Calculated properties

We ran DFT (PBEsol) on W<sub>2</sub>Mo<sub>4</sub>C<sub>5</sub>Si (P3m1) and found that its density of states N(E) averaged over approximately E<sub>F</sub> ± 0.4 eV is 0.349 states/eV per atom. When Zn<sub>15</sub>In (P-6m2) is calculated with hybrid DFT (HSE06), the density of states N(E) averaged over approximately E<sub>F</sub> ± 0.4 eV is 0.188 states/eV per atom. When a palladium dopant on a platinum site (Pd<sub>Pt</sub>) (site 1 of 3) in La<sub>2</sub>Pt<sub>4</sub>Al<sub>3</sub>Si (P-4m2) (1 of 16 replaced) is calculated with hybrid DFT (HSE06), the density of states N(E) averaged over approximately E<sub>F</sub> ± 0.4 eV is 0.474 states/eV per atom. We ran hybrid DFT (HSE06) on Ru<sub>2</sub>CoNi<sub>3</sub>Al<sub>6</sub> (P3m1) and found that its density of states N(E) averaged over approximately E<sub>F</sub> ± 0.4 eV is 0.364 states/eV per atom. When δ-hafnium nitride is calculated with DFT (r2SCAN), the density of states N(E) averaged over approximately E<sub>F</sub> ± 0.4 eV is 0.290 states/eV per atom. We ran OFR2 on Sr<sub>5</sub>InGe<sub>2</sub> (Fmmm) and found that its density of states N(E) averaged over approximately E<sub>F</sub> ± 0.4 eV is 0.745 states/eV per atom. We ran hybrid DFT (HSE06) on Ta9VGe6 (Amm2) and found that its density of states N(E) averaged over approximately E<sub>F</sub> ± 0.4 eV is 0.390 states/eV per atom. We ran optPBE-vdW on a nickel dopant on a cobalt site (Ni<sub>Co</sub>) in Mn<sub>2</sub>CoB<sub>2</sub> (Cmmm) (1 of 6 replaced) and found that its density of states N(E) averaged over approximately E<sub>F</sub> ± 0.4 eV is 0.722 states/eV per atom, its spin polarization near the Fermi level is -15.14 %, its total spin magnetic moment of the cell is 32.81 μB and its maximum site-projected spin moment is 2.229 μB. When Sc<sub>6</sub>Ag<sub>5</sub>Sn (Immm) is calculated with DFT (PBEsol), the density of states N(E) averaged over approximately E<sub>F</sub> ± 0.4 eV is 1.001 states/eV per atom, the shear modulus (VRH average) is 31.56 GPa, the Hill-averaged Young's modulus is 84.74 GPa, the Poisson's ratio ν<sub>H</sub> in the Hill approximation is 0.342, the polycrystalline longitudinal elastic wave velocity v<sub>l</sub> is 4.505 km s⁻¹ and the v<sub>t</sub> (polycrystal) is 2.205 km s⁻¹. When a germanium dopant on a carbon site (Ge<sub>C</sub>) (next to 6 Zr) in ordered Hf<sub>0.5</sub>Zr<sub>1.5</sub>AlC (P3m1) (1 of 8 replaced) is calculated with DFT (r2SCAN), the density of states N(E) averaged over approximately E<sub>F</sub> ± 0.4 eV is 0.364 states/eV per atom. We ran r2SCAN+SOC on a gold dopant on a copper site (Au<sub>Cu</sub>) (site 1 of 2) in Cu<sub>6</sub>ZnGa (P-6m2) (1 of 18 replaced) and found that its density of states N(E) averaged over approximately E<sub>F</sub> ± 0.4 eV is 0.281 states/eV per atom. We ran DFT (PBEsol) on Rb<sub>2</sub>WClI<sub>2</sub>Br<sub>3</sub> (Fmm2) and found that its density of states N(E) averaged over approximately E<sub>F</sub> ± 0.4 eV is 0.777 states/eV per atom and its highest Γ-point phonon frequency of the simulation cell is 304.7 cm-1. We ran WC on Y<sub>3</sub>Au<sub>5</sub> (P-62m) and found that its density of states N(E) averaged over approximately E<sub>F</sub> ± 0.4 eV is 0.608 states/eV per atom. When HfPd<sub>5</sub>Si (Cmmm) is calculated with HSE12, the density of states N(E) averaged over approximately E<sub>F</sub> ± 0.4 eV is 0.179 states/eV per atom. When a gallium dopant on a silicon site (Ga<sub>Si</sub>) (next to 3 Hf and 6 Pt) in Hf<sub>3</sub>Pt<sub>4</sub>Si<sub>4</sub> (C2/m) (1 of 12 replaced) is calculated with rev-vdW-DF2, the density of states N(E) averaged over approximately E<sub>F</sub> ± 0.4 eV is 0.332 states/eV per atom. When Mg<sub>2</sub>Pt<sub>9</sub>Ag (P4/mmm) is calculated with DFT (PBEsol), the density of states N(E) averaged over approximately E<sub>F</sub> ± 0.4 eV is 0.779 states/eV per atom. When an arsenic dopant on a tin site (As<sub>Sn</sub>) (next to 6 Nb and 6 Sn) in Nb<sub>3</sub>TiC<sub>2</sub>Sn<sub>2</sub> (P3m1) (1 of 8 replaced) is calculated with DFT (r2SCAN), the density of states N(E) averaged over approximately E<sub>F</sub> ± 0.4 eV is 0.473 states/eV per atom. When CoNiAgAl<sub>3</sub> (I4/mmm) is calculated with PBEsol+SOC, the density of states N(E) averaged over approximately E<sub>F</sub> ± 0.4 eV is 0.508 states/eV per atom. When Ba3SrIr2O9 (P-3m1) is calculated with DFT (r2SCAN), the density of states N(E) averaged over approximately E<sub>F</sub> ± 0.4 eV is 0.268 states/eV per atom, the spin polarization near the Fermi level is -79.43 % and the maximum site-projected spin moment is 1.157 μB. We ran DFT (r2SCAN) on a silver dopant on a gold site (Ag<sub>Au</sub>) in Zr<sub>2</sub>AuAl<sub>2</sub> (C2/m) (1 of 6 replaced) and found that its density of states N(E) averaged over approximately E<sub>F</sub> ± 0.4 eV is 0.565 states/eV per atom. We ran DFT (r2SCAN) on 1T-vanadium disulfide and found that its density of states N(E) averaged over approximately E<sub>F</sub> ± 0.4 eV is 0.549 states/eV per atom, its spin polarization near the Fermi level is 67.78 % and its maximum site-projected spin moment is 1.084 μB. We ran HISS on the neutral rhodium vacancy (V<sub>Rh</sub>) in YSc<sub>2</sub>RhAl<sub>3</sub>Si<sub>2</sub> (Amm2) (36-atom simulation cell) and found that its density of states N(E) averaged over approximately E<sub>F</sub> ± 0.4 eV is 0.289 states/eV per atom. When an antimony dopant on a bismuth site (Sb<sub>Bi</sub>) in BaInBi<sub>4</sub> (F-43m) (doped with 25% antimony) is calculated with hybrid DFT (HSE06), the density of states N(E) averaged over approximately E<sub>F</sub> ± 0.4 eV is 0.393 states/eV per atom. We ran r2SCAN+SOC on a neutral niobium-on-titanium antisite (Nb<sub>Ti</sub>) in TiTaNb<sub>2</sub>N<sub>4</sub> (P4mm) (32-atom simulation cell) and found that its density of states N(E) averaged over approximately E<sub>F</sub> ± 0.4 eV is 0.419 states/eV per atom. We ran DFT (r2SCAN) on ZrPt<sub>4</sub>Au<sub>4</sub> (I4/mmm) and found that its density of states N(E) averaged over approximately E<sub>F</sub> ± 0.4 eV is 0.309 states/eV per atom. We ran DFT (r2SCAN) on NbRuGe (P-6m2) and found that its density of states N(E) averaged over approximately E<sub>F</sub> ± 0.4 eV is 0.504 states/eV per atom. When a selenium dopant on a sulfur site (Se<sub>S</sub>) in AgCu<sub>2</sub>TiS<sub>4</sub> (I-42m) (1 of 16 replaced) is calculated with optPBE-vdW, the density of states N(E) averaged over approximately E<sub>F</sub> ± 0.4 eV is 0.650 states/eV per atom. We ran DFT (PBEsol) on the neutral ruthenium vacancy (V<sub>Ru</sub>) in Ta<sub>3</sub>WRu<sub>2</sub> (P4/mmm) (24-atom simulation cell) and found that its density of states N(E) averaged over approximately E<sub>F</sub> ± 0.4 eV is 0.648 states/eV per atom. We ran r2SCAN+D3(BJ) on In5Ga3 (Fmmm) and found that its density of states N(E) averaged over approximately E<sub>F</sub> ± 0.4 eV is 0.406 states/eV per atom. We ran hybrid DFT (HSE06) on a neutral germanium-on-cobalt antisite (Ge<sub>Co</sub>) in Hf<sub>3</sub>Co<sub>4</sub>Ge<sub>2</sub>Si<sub>2</sub> (Immm) (33-atom simulation cell) and found that its density of states N(E) averaged over approximately E<sub>F</sub> ± 0.4 eV is 0.297 states/eV per atom. We ran DFT (PBEsol) on Cd substituting for Cu in Sr3Ni4Cu4 (I-42m) (1 in 12) and found that its density of states N(E) averaged over approximately E<sub>F</sub> ± 0.4 eV is 0.495 states/eV per atom. When ordered Ta<sub>0.5</sub>Nb<sub>0.5</sub>Mo<sub>6</sub> (R-3) is calculated with vdW-DF2, the density of states N(E) averaged over approximately E<sub>F</sub> ± 0.4 eV is 0.593 states/eV per atom.